Q: What does TPSS give for In2Ga2AlP5 (Imm2, no. 44) (remark: doubtful: it includes the strain energy of another functional's geometry)?
A: The formation energy is -0.35 eV atom⁻¹.

Task: estimate the DFT (PBE) result for the (010) surface of La2CoRuO6 (P21/c) (8.6 Å film).
Answer: density of electronic states g(E) within roughly 0.2 eV on either side of the Fermi level 0.537 states/eV per atom and spin polarization near EF -91.90 %

Q: What does DFT (PBEsol) give for a (100) slab of LaSn2 (Cmmm, no. 65) (film thickness 6.8 Å)?
A: The specific surface energy is 0.99 J/m^2.

Q: What does PBE+D3(BJ) give for a sheet of CdCl2 (P-4m2) (5 layers)?
A: The conduction band minimum below the vacuum level is 4.72 eV.